When Si0.84B0.16O0.81N0.74 glass is calculated with r2SCAN (remark: a learned potential made the glass), the static relative permittivity is 5.60.

We ran r2SCAN on Nb2O5–TiO2 glass (37 mol% Nb2O5, 63 mol% TiO2) (remark: a learned potential made the glass) and found that its static relative permittivity is 25.9.

We ran r2SCAN on SnO2-In2O3-ZnO glass (molar ratio 49.1:17:33.9) (remark: a learned potential made the glass) and found that its static relative permittivity is 14.7.

We ran r2SCAN on Ga2O3–SnO2–WO3 glass (49.3 mol% Ga2O3, 37.3 mol% SnO2, 13.4 mol% WO3) (remark: a learned potential made the glass) and found that its static relative permittivity is 12.4.

We ran r2SCAN on amorphous Si66Ba34 oxide (remark: a learned potential made the glass) and found that its static relative permittivity is 8.33.

When ZnO-In2O3 glass (molar ratio 88.9:11.1) is calculated with r2SCAN (remark: a learned potential made the glass), the static relative permittivity is 13.9.

We ran r2SCAN on Al2O3–HfO2 glass (56.2 mol% Al2O3, 43.8 mol% HfO2) (remark: a learned potential made the glass) and found that its static relative permittivity is 11.4.

When amorphous Ti61Si39 oxide is calculated with r2SCAN (remark: a learned potential made the glass), the static relative permittivity is 12.6.

We ran r2SCAN on In2O3–SiO2–ZnO–HfO2 glass (22.7 mol% In2O3, 34.4 mol% SiO2, 33.1 mol% ZnO, 9.8 mol% HfO2) (remark: a learned potential made the glass) and found that its static relative permittivity is 11.5.

When SiO2–Al2O3–P2O5 glass (62.1 mol% SiO2, 22.1 mol% Al2O3, 15.9 mol% P2O5) is calculated with r2SCAN (remark: a learned potential made the glass), the static relative permittivity is 4.50.

When amorphous In67Mg19W14 oxide is calculated with r2SCAN (remark: a learned potential made the glass), the static relative permittivity is 17.2.

We ran r2SCAN on SiO2–Al2O3–GeO2 glass (77.6 mol% SiO2, 9.3 mol% Al2O3, 13.1 mol% GeO2) (remark: a learned potential made the glass) and found that its static relative permittivity is 4.25.

When SiO2–GeO2–BaO glass (60 mol% SiO2, 34 mol% GeO2, 6 mol% BaO) is calculated with r2SCAN (remark: a learned potential made the glass), the static relative permittivity is 5.27.

When Si0.84B0.16O0.73N0.79 glass is calculated with r2SCAN (remark: a learned potential made the glass), the static relative permittivity is 5.95.

We ran r2SCAN on Ga2O3–In2O3–SnO2–ZnO glass (22.2 mol% Ga2O3, 16.7 mol% In2O3, 33.3 mol% SnO2, 27.8 mol% ZnO) (remark: a learned potential made the glass) and found that its static relative permittivity is 14.6.

We ran r2SCAN on amorphous Ge37Sb5Se30Te28 (remark: a learned potential made the glass) and found that its static relative permittivity is 20.2.

When amorphous Sn37Mg26In23Ga14 oxide is calculated with r2SCAN (remark: a learned potential made the glass), the static relative permittivity is 13.5.

We ran r2SCAN on SnO2-In2O3-Ga2O3 glass (molar ratio 56.1:25.9:18) (remark: a learned potential made the glass) and found that its static relative permittivity is 15.4.

When amorphous Sn58Si25In11Ga6 oxide is calculated with r2SCAN (remark: a learned potential made the glass), the static relative permittivity is 11.2.

When Ga2O3–ZnO glass (44.9 mol% Ga2O3, 55.1 mol% ZnO) is calculated with r2SCAN (remark: a learned potential made the glass), the static relative permittivity is 11.4.

We ran r2SCAN on amorphous Hf46La38Ta16 oxide (remark: a learned potential made the glass) and found that its static relative permittivity is 23.9.

When SiO2–Al2O3 glass (96.4 mol% SiO2, 3.6 mol% Al2O3) is calculated with r2SCAN (remark: a learned potential made the glass), the static relative permittivity is 4.02.

When amorphous Si50Ge10Se40 is calculated with r2SCAN (remark: a learned potential made the glass), the static relative permittivity is 9.62.

We ran r2SCAN on ZrO2–Al2O3–La2O3–Nb2O5 glass (58.2 mol% ZrO2, 19.9 mol% Al2O3, 14.2 mol% La2O3, 7.8 mol% Nb2O5) (remark: a learned potential made the glass) and found that its static relative permittivity is 19.6.